Calculated properties

When trigonal GaAl3N4 (space group P3m1, trigonal) (uniaxial strain ∥ [0001]: -1.6%) is calculated with LAK, the cell volume per atom is 10.7 Å³ per atom.
When orthorhombic Mg4Zn3O7 (space group Imm2, orthorhombic) (+2% biaxial strain parallel to (010)) is calculated with DFT (PBE), the cell volume per atom is 10.1 Å³ per atom.